First-principles data

r2SCAN meta-GGA predicts that Zr2IrAl3 (R-3m, No. 166) has a magnetization M of 0.00 μB/atom.